Calculated properties

r²SCAN gives C_N at the (11-21) twin boundary of WC-type TaN (most open N substitutional site, solute coverage 1/0.66 nm⁻²) (remark: not checked against measurements) a segregation energy from a substitutional site in bulk TaN (negative if bound) of -0.08 eV.